Computed values

compound	symmetry	case	method	Seebeck coefficient S at T = 900 K and doping concentration 1e+18 cm⁻³ [uV/K]	Seebeck coefficient S at T = 900 K and doping concentration 1e+19 cm⁻³ [uV/K]	Seebeck coefficient S at T = 900 K and doping concentration 1e+20 cm⁻³ [uV/K]	Seebeck coefficient S at T = 900 K and doping concentration 1e+21 cm⁻³ [uV/K]
BaSnV2O8	C2/m, no. 12	positive charge carriers (holes)	r2SCAN + SOC	798	600	402	210